First-principles data

* Zr5Sb3S [P63/mcm, hexagonal], dilute Au impurity: r2SCAN meta-GGA (remark: it replaces Sb) heat of solution ΔH_sol at the solubility limit 0.32 eV, solute relaxation volume -3.5 Å³ per solute atom
* Zn2Si2SbAs3 [C2, monoclinic], substitutional Fe impurity at the Zn site: r2SCAN with HSE06 band edges number of unpaired electrons per defect of charge +1 5, number of unpaired electrons per defect of charge 0 4, number of unpaired electrons per defect of charge -1 3
* CdZnTe2 [Cm], Te on Zn's site, site 2a at 0.75 0 0.42, in the growth that favours it most: r2SCAN+rVV10 with HSE06 band edges formation energy (E_F = E_g/2) 1.27 eV
* ScAlN2 [Pmc21, orthorhombic], substitutional Mg impurity at the Sc site: r2SCAN with HSE06 band edges (remark: further charges may be stable) (0/-) level relative to the valence band maximum 0.60 eV, (0/-) level's depth below the conduction band minimum 3.62 eV